First-principles data

H impurity at the Σ5 (210)[001] symmetric tilt grain boundary in face-centered cubic Ag (solute coverage of one atom per 0.75 nm²) was studied in r2SCAN (remark: not checked against measurements), where its free surface segregation energy E$_{seg}$ (bulk Ag interstitial reference, most stable site on either fracture surface, exothermic negative) equals -0.55 eV.